- Y2Ru3Ge5 in Ibam, element: Y: PBEsol, harmonic Y RMS thermal displacement per Cartesian direction at 298 K from PBEsol 0.079 angstrom